Task: estimate the evGW@r2SCAN result for C14H8Se2 (P21/c) (+1% biaxial strain in the (100) plane).
Answer: calculated bandgap energy 4.64 eV

Q: What does HSE06 give for Np (P4/nmm)?
A: The mean density of states in a window of roughly ±0.2 eV centred on EF is 1.001 states/eV per atom, the Fermi velocity averaged over the Fermi surface is 3.389 10⁵ m/s and the energy per atom referenced to the Pnma structure is 152.1 meV per atom.